DFT results

r2SCAN+D3(BJ)-ATM gives a neutral Vac_Se center (next to 1 Pt and 2 Sn) in a sheet of TiSn2Pt2Se10 (vs. pure elements, 30 atoms/cell) (remark: doubtful: it includes the strain energy of another functional's geometry) a defect formation energy of 1.92 eV. BLYP gives a neutral Vac_Fe center in Ca2FeSbO6 in P2_1/c, no. 14 (vs. pure elements, 40 atoms/cell) (remark: not the ground state; doubtful: it includes the strain energy of another functional's geometry) a defect formation energy of 4.40 eV. DFT-LDA gives a neutral Mo_Ta center (site 2 of 3) in Ta3MoS7Se in R3m, no. 160 (vs. pure elements, 36 atoms/cell) (remark: doubtful: it includes the strain energy of another functional's geometry) a defect formation energy of 0.57 eV. r2SCAN meta-GGA predicts that a neutral P vacancy in In4PAs2Sb in P-42m (32-atom cell, from the pure elements) has a defect formation energy of 2.44 eV. MACE-MPA-0 (machine-learned potential) predicts that a neutral Vac_Ga center (site 2 of 2) in Sc9Ga3O2 in P-3m1, no. 164 (vs. pure elements, 28 atoms/cell) (remark: doubtful: the cell, or its vacuum, may be too small for this result) has a defect formation energy of 3.04 eV. DFT (PBEsol) predicts that a neutral Vac_Cu center in Sr2Cu3Al6 in P31m, no. 157 (vs. pure elements, 33 atoms/cell) has a defect formation energy of 0.93 eV. r2SCAN meta-GGA predicts that a neutral Vac_Br center in CsSrBiBr6 in P312, no. 149 (vs. pure elements, 27 atoms/cell) has a defect formation energy of 2.81 eV. HSE06+D3(BJ) gives a neutral Vac_Ta center (6-fold site) in Ta2W2S7Te in P1, no. 1 (vs. pure elements, 24 atoms/cell) (remark: doubtful: it includes the strain energy of another functional's geometry) a defect formation energy of 7.18 eV. HSE06 hybrid DFT gives a neutral Vac_Cd center in Cd2Hg5Te7 in I-4m2, no. 119 (vs. pure elements, 28 atoms/cell) (remark: doubtful: it includes the strain energy of another functional's geometry) a defect formation energy of 3.29 eV. BLYP gives a neutral Vac_O center (site 2 of 6) in SrTaNO2 in Pm, no. 6 (vs. pure elements, 30 atoms/cell) (remark: doubtful: it includes the strain energy of another functional's geometry) a defect formation energy of 5.99 eV. SCAN+rVV10 gives a neutral Vac_S center in H3SBr in R3m, no. 160 (vs. pure elements, 35 atoms/cell) (remark: doubtful: it includes the strain energy of another functional's geometry) a defect formation energy of 1.40 eV. DFT (PBEsol) predicts that a neutral Pd-on-Pt antisite in BaPt4Pd8 in C2/m (26-atom cell, from the pure elements) has a defect formation energy of 0.22 eV. DFT (PBEsol) gives a neutral Vac_C center in Ge8SiC in Imm2, no. 44 (vs. pure elements, 50 atoms/cell) a defect formation energy of -1.65 eV. MS-PBEl gives a neutral Cd vacancy (site 6 of 6) in Cd3SSe2 in P3m1 (36-atom cell, from the pure elements) (remark: doubtful: it includes the strain energy of another functional's geometry) a defect formation energy of 3.36 eV. rVV10 gives a neutral Pd_Si center (next to 4 Ni, 4 Pd and 1 Pt) in PtPdNi2Si2 in P4mm, no. 99 (vs. pure elements, 24 atoms/cell) (remark: doubtful: it includes the strain energy of another functional's geometry) a defect formation energy of 3.02 eV. DFT (PBEsol) predicts that a neutral Vac_W center (site 2 of 2) in TiNbW2N4 in Pmm2, no. 25 (vs. pure elements, 32 atoms/cell) has a defect formation energy of -0.87 eV. PET-OMat-S+D3(BJ) (machine-learned potential) gives a neutral Rh vacancy in KSrRhH6 in F-43m (36-atom cell, from the pure elements) (remark: doubtful) a defect formation energy of 3.86 eV. optPBE-vdW predicts that a neutral Vac_Mg center in KMgAuSe2 in P2/c, no. 13 (vs. pure elements, 30 atoms/cell) (remark: doubtful: it includes the strain energy of another functional's geometry) has a defect formation energy of 3.86 eV. r2SCAN+rVV10 predicts that a neutral Vac_Ni center (site 2 of 5) in Co3Ni5 in Pmm2, no. 25 (32-atom supercell, Co-rich conditions) (remark: doubtful: it includes the strain energy of another functional's geometry) has a defect formation energy of 1.62 eV. BLYP gives a neutral Na interstitial in KNaTeBr6 in P312 (27-atom cell, from the pure elements) (remark: doubtful: it includes the strain energy of another functional's geometry) a defect formation energy of -1.59 eV. AM05 gives a neutral S_Se center in Pb4S2SeTe in C2, no. 5 (vs. pure elements, 32 atoms/cell) (remark: doubtful: it includes the strain energy of another functional's geometry) a defect formation energy of 0.10 eV. MACE-MPA-0+D3(BJ) (machine-learned potential) gives a neutral Fe_Sn center in TaMnFeSn in F-43m, no. 216 (vs. pure elements, 32 atoms/cell) (remark: doubtful: the cells may differ in a second way, such as a distortion that only some of them made, so their differences needn't come from the stated change) a defect formation energy of 0.88 eV. PET-MAD-S 1.6 (machine-learned potential) gives a neutral Vac_Pb center (site 4 of 4) in Pb4SnSeTe4 in I4mm, no. 107 (vs. pure elements, 30 atoms/cell) a defect formation energy of 1.20 eV. HSE06 hybrid DFT predicts that a neutral Nb vacancy in Nb2Rh2InSb in I-42d (24-atom cell, from the pure elements) (remark: doubtful: it includes the strain energy of another functional's geometry) has a defect formation energy of 3.84 eV. DFT (PBEsol) gives a neutral Se-on-Bi antisite in Cu2BiInSe4 in I-42m (32-atom cell, from the pure elements) a defect formation energy of 1.39 eV. r2SCAN meta-GGA gives a neutral Pt-on-Ni antisite (next to 4 Co, 4 Ni and 4 Pt) in FeCo2PtNi4 in P4mm (32-atom cell, from the pure elements) (remark: doubtful: it includes the strain energy of another functional's geometry) a defect formation energy of 0.42 eV. SevenNet-l3i5 (machine-learned potential) gives a neutral Vac_In center (site 5 of 6) in ScIn6GaN8 in Pm, no. 6 (vs. pure elements, 32 atoms/cell) a defect formation energy of 6.20 eV. r2SCAN meta-GGA predicts that a neutral Au vacancy in BaAu2In in R-3m (32-atom cell, from the pure elements) has a defect formation energy of 0.74 eV. SevenNet-l3i5 (machine-learned potential) predicts that a neutral Vac_Se center (next to 2 Ni and 1 Rh) in RhNi3Se8 in P-3m1, no. 164 (vs. pure elements, 36 atoms/cell) (remark: doubtful: it includes the strain energy of another functional's geometry) has a defect formation energy of 0.90 eV. r2SCAN+SOC gives a neutral Vac_Ga center (next to 4 P) in Ga8P5Sb3 in R3, no. 146 (vs. pure elements, 32 atoms/cell) (remark: doubtful: it includes the strain energy of another functional's geometry) a defect formation energy of 2.67 eV. optB88-vdW gives a neutral Al_Ti center in TiAl3 in P6_3/mmc, no. 194 (48-atom supercell, Ti-rich conditions) (remark: doubtful: it includes the strain energy of another functional's geometry) a defect formation energy of 1.88 eV. r2SCAN meta-GGA predicts that a neutral Vac_Pd center in PdCu2Se4 in Imma, no. 74 (vs. pure elements, 28 atoms/cell) has a defect formation energy of 2.38 eV.